At the DFT-LDA level, polar o-phase HfO$_{2}$ (Pca2_1) doped with Sr on 3.12% of cation sites, with 1.56% of the O sites vacant for charge compensation and a further 1.56% vacant uncompensated (stress-free boundary conditions, one quasirandom Hf$_{31}$SrO$_{62}$ simulation cell, whole-cell polarization switching that swaps polar and spacer layers) (remark: not checked against measurements) shows an energy of the reversed state relative to the start, with the dopants left in place of 25.0 meV per formula unit and a spontaneous polarization (half the charge switched along c) of 55.4 μC/cm².

According to DFT-LDA, beryllium-doped wurtzite ZnO (25% of cation sites) (film orientation (0001), biaxial strain -3%, one Zn$_{36}$Be$_{12}$O$_{48}$ SQS, switching path: uniform, via layered hexagonal) (remark: not checked against measurements) has an energy of the reversed state relative to the start, with the dopants left in place of -3.7 meV per formula unit and a spontaneous polarization (half the charge switched along c) of 108.5 μC/cm².

According to r2SCAN+rVV10, polar orthorhombic (Pca21) ZrO2 with Er on 6.25% of the cation sites and compensating vacancies on 1.56% of the O sites ((001) film at +2% biaxial strain, one quasi-random Zr30Er2O63 cell, uniform polarization reversal with the polar and spacer layers swapping roles) (remark: not checked against measurements) has an energy of the reversed state relative to the start, with the dopants left in place of 8.6 meV per formula unit and a spontaneous polarization (half the charge switched along c) of 40.9 μC/cm².

According to r²SCAN, polar orthorhombic (Pca21) HfO$_{2}$ with Si on 3.12% of the cation sites and Ce on 3.12% of the cation sites (stress-free boundary conditions, one quasirandom Hf$_{30}$SiCeO$_{64}$ simulation cell, whole-cell polarization switching that swaps polar and spacer layers) (remark: not checked against measurements) has an energy of the reversed state relative to the start, with the dopants left in place of -0.1 meV per formula unit and a spontaneous polarization (half the charge switched along c) of 45.4 μC/cm².

According to r2SCAN+rVV10, polar orthorhombic (Pca21) HfO$_{2}$ with Y on 6.25% of the cation sites and W on 3.12% of the cation sites (stress-free boundary conditions, one quasirandom Hf$_{29}$Y$_{2}$WO$_{64}$ simulation cell, whole-cell polarization switching that swaps polar and spacer layers) (remark: not checked against measurements) has an energy of the reversed state relative to the start, with the dopants left in place of 0.8 meV per formula unit and a spontaneous polarization (half the charge switched along c) of 53.4 μC/cm².

At the GGA-PBEsol level, polar orthorhombic (Pca21) ZrO$_{2}$ with Zn on 3.12% of the cation sites and Mo on 3.12% of the cation sites (stress-free boundary conditions, one quasirandom Zr$_{30}$ZnMoO$_{64}$ simulation cell, whole-cell polarization switching that swaps polar and spacer layers) (remark: not checked against measurements) shows an energy of the reversed state relative to the start, with the dopants left in place of -0.9 meV per formula unit and a spontaneous polarization (half the charge switched along c) of 52.9 μC/cm².

According to r2SCAN+rVV10, Hf$_{0.5}$Zr$_{0.5}$O$_{2}$ (polar orthorhombic Pca2₁) doped with Lu on 6.25% of the cation sublattice and charge-balanced by vacancies on 1.56% of O sites (biaxially strained (+2%) (001) film, single Hf$_{15}$Zr$_{15}$Lu$_{2}$O$_{63}$ SQS, coherent polarization reversal by exchange of the polar and nonpolar spacer layers) (remark: not checked against measurements) has an energy of the reversed state relative to the start, with the dopants left in place of 6.9 meV per formula unit and a spontaneous polarization (half the charge switched along c) of 42.2 μC/cm².

According to r2SCAN+rVV10, polar orthorhombic (Pca21) Hf$_{0.5}$Zr$_{0.5}$O$_{2}$ with Sr on 6.25% of the cation sites and Ta on 12.5% of the cation sites (stress-free boundary conditions, one quasirandom Hf$_{13}$Zr$_{13}$Ta$_{4}$Sr$_{2}$O$_{64}$ simulation cell, whole-cell polarization switching that swaps polar and spacer layers) (remark: not checked against measurements) has an energy of the reversed state relative to the start, with the dopants left in place of 5.4 meV per formula unit and a spontaneous polarization (half the charge switched along c) of 50.3 μC/cm².